[r2SCAN] tetragonal Au5Ga2LaSn (space group P4/mmm, #123): cell length a = 4.532 Å, lattice parameter c = 8.827 Å
[HSE06] tetragonal AlCaPt2Si(100) (space group P4/nmm, #129), 12.4 Å thick (remark: doubtful: it includes the strain energy of another functional's geometry): surface energy = 1.11 J/m2